Simulation summary

With HISS, we obtain for the point defect B(Ga) in wurtzite GaN [P63mc] (μ_tot(q = +1) = 1 μB, μ_tot(q = 0) = 0 μB) (remark: such values missed their lab check) a photon energy of vertical emission on electron capture at charge +1, if radiative of 2.09 eV and a vertical optical transition energy for hole ionization at q = +1 of 1.97 eV.
Calculations on Pd on Al's site in alpha-Al2O3 [R-3c] (net spin 1 μB at charge 0 and 2 μB at charge -1) with HSE06 (remark: such energies were too low in their lab check) yield a photon energy of vertical emission on electron capture at charge 0, if radiative of 3.02 eV, a vertical electron photoionization energy of the defect in charge state -1 of 5.87 eV, a vertical optical emission energy, defect to valence band, charge -1 before capture of 2.24 eV and a vertical optical transition energy for hole ionization at q = 0 of 5.10 eV.
Calculations on the point defect Si(i) in 4H-SiC [P63mc] (μ_tot(q = +1) = 1 μB, μ_tot(q = 0) = 0 μB) with HSE06 (remark: a lower state was found; one charge is never the lowest (negative U); such energies were too low in their lab check) yield a photon energy of vertical emission on electron capture at charge +1, if radiative of 0.91 eV, a vertical electron photoionization energy of the defect in charge state 0 of 1.72 eV, a vertical optical emission energy, defect to valence band, charge 0 before capture of 1.42 eV and a vertical optical transition energy for hole ionization at q = +1 of 2.23 eV.
Calculations on In(Hf)-v(O) in monoclinic HfO2 [P21/c] (on O bonded to 3 Hf at 2.08 Å on average, magnetization 1 μB per cell at charge +2 and 0 μB per cell at charge +1) with HISS (remark: such values missed their lab check) yield a photon energy of vertical emission on electron capture at charge +2, if radiative of 4.33 eV.
Calculations on O(P)-Zn(Ga) in 3C-GaP (μ_tot(q = 0) = 0 μB, μ_tot(q = -1) = 1 μB) with r²SCAN (remark: one charge is never the lowest (negative U); such energies were too low in their lab check) yield a photon energy of vertical emission on electron capture at charge 0, if radiative of 0.09 eV, a vertical electron photoionization energy of the defect in charge state -1 of 0.85 eV, a vertical optical emission energy, defect to valence band, charge -1 before capture of 1.00 eV and a vertical optical transition energy for hole ionization at q = 0 of 1.75 eV.
Calculations on vanadium substituting for In in bixbyite In2O3 [Ia-3] (on In bonded to 6 O at 2.19 Å on average, magnetization 0 μB per cell at charge +2 and 1 μB per cell at charge +1) with r²SCAN (remark: the host also self-traps holes; such energies were too low in their lab check) yield a vertical optical emission energy, defect to valence band, charge +1 before capture of 0.45 eV.
Calculations on Os on Si's site in α-quartz SiO2 [P3221] (net spin 0 μB at charge 0 and 1 μB at charge -1, in a metastable form at charge -1) with HISS (remark: the spin is unsure; a lower electronic state was found; such values missed their lab check) yield a photon energy of vertical emission on electron capture at charge 0, if radiative of 1.40 eV, a vertical electron photoionization energy of the defect in charge state -1 of 5.14 eV, a vertical optical emission energy, defect to valence band, charge -1 before capture of 3.84 eV and a vertical optical transition energy for hole ionization at q = 0 of 7.57 eV.
With HSE06, we obtain for the point defect As(O) in monoclinic Ga2O3 (O site type: 3 × Ga at mean 1.91 Å, spin polarization 0 μB at q = +3 and 1 μB at q = +2, metastable minimum used for q = +3) (remark: it has rearranged away from the named sites; one charge is never the lowest (negative U); the host also self-traps holes; such energies were too low in their lab check) a vertical optical emission energy, defect to valence band, charge +2 before capture of 0.57 eV.
Calculations on interstitial C in wurtzite AlN [P63mc] (net spin 1 μB at charge +1 and 2 μB at charge 0) with HSE06 (remark: the spin is unsure; such energies were too low in their lab check) yield a photon energy of vertical emission on electron capture at charge +1, if radiative of 1.75 eV, a vertical electron photoionization energy of the defect in charge state 0 of 3.90 eV, a vertical optical emission energy, defect to valence band, charge 0 before capture of 1.70 eV and a vertical optical transition energy for hole ionization at q = +1 of 3.84 eV.
With HSE06, we obtain for v(O)-v(O) in monoclinic InGaZnO4 [P2/m] (cation-ordered structure, O site coordinated by 1 Ga + 3 In (mean distance 2.15 Å) and O site coordinated by 1 Ga + 3 In (mean distance 2.15 Å), total magnetic moment 1 μB for q = +3 and 0 μB for q = +2) (remark: one charge is never the lowest (negative U); such energies were too low in their lab check) a photon energy of vertical emission on electron capture at charge +3, if radiative of 0.62 eV, a vertical electron photoionization energy of the defect in charge state +2 of 2.55 eV, a vertical optical emission energy, defect to valence band, charge +2 before capture of 0.47 eV and a vertical optical transition energy for hole ionization at q = +3 of 2.39 eV.
Calculations on B(Ge)-v(Si) in zincblende SiGe (ordered alloy, total magnetic moment 2 μB for q = -1 and 1 μB for q = -2) with r²SCAN (remark: the spin is unsure; the pair isn't bound at some charges; such energies were too low in their lab check) yield a photon energy of vertical emission on electron capture at charge -1, if radiative of 0.07 eV, a vertical electron photoionization energy of the defect in charge state -2 of 0.25 eV, a vertical optical emission energy, defect to valence band, charge -2 before capture of 0.52 eV and a vertical optical transition energy for hole ionization at q = -1 of 0.70 eV.
Calculations on the point defect Ti(Si) in β-Si3N4 (μ_tot(q = 0) = 0 μB, μ_tot(q = -1) = 1 μB) with DD-r2SCAN (remark: such values missed their lab check) yield a photon energy of vertical emission on electron capture at charge 0, if radiative of 2.14 eV, a vertical electron photoionization energy of the defect in charge state -1 of 3.77 eV, a vertical optical emission energy, defect to valence band, charge -1 before capture of 3.18 eV and a vertical optical transition energy for hole ionization at q = 0 of 4.81 eV.